DFT results

With r2SCAN, we obtain for Zn3SeTe2 (space group #44) a ΔEf of -0.64 eV/atom.

Calculations on calcium iridium germanide (CaIrGe2) (space group #166) with OFR2 yield a D(E) averaged from about 0.2 eV below to about 0.2 eV above EF of 0.566 states/eV per atom and a ⟨vF⟩ of 4.235 10⁵ m/s.

With HSE06, we obtain for ordered Hf3Te0.5Se1.5 (space group #38) (in the unit cell of Ti6TeSe3) a D(E) averaged from about 0.2 eV below to about 0.2 eV above EF of 0.243 states/eV per atom.

Calculations on titanium monoarsenide (space group #187) (biaxially strained by -1% in the (0001) plane) with r2SCAN yield a strain along the (0001) plane normal of 0.638 %.

With r2SCAN, we obtain for chalcopyrite AISe a lowest optical-branch frequency at the BZ center (negative for an imaginary mode) of 24.24 cm⁻¹.

With PBEsol, we obtain for the Pt-Pd-Mg-Cd compound Pt4Pd4MgCd (space group #12) (remark: doubtful: it relaxed to a cell whose proportions differ from the given one's by over 8%) a volume per atom of 15.2 Å³/atom.

Calculations on vanadium molybdenum germanide (VMoGe4) (space group #12) with r2SCAN+SOC yield a D(E) averaged from about 0.2 eV below to about 0.2 eV above EF of 0.380 states/eV per atom.

In the lab, MoAl2 (phase not stated) shows a band gap of 0 eV (metallic, no gap). Calculations on MoAl2 (space group P4/mmm) with HISS yield a calculated energy band gap of 0.00 eV.